First-principles data

r2SCAN+D3(BJ) run on ordered W0.5Mo0.5STe (space group Pm, monoclinic), atomically thin sheet, 1-layer finished: energy of formation = -0.44 eV/atom
DFT (PBEsol) run on Ti2Pt (space group I4/mmm), neutral O interstitial, 27-atom cell, from the pure elements finished: defect formation energy = -4.18 eV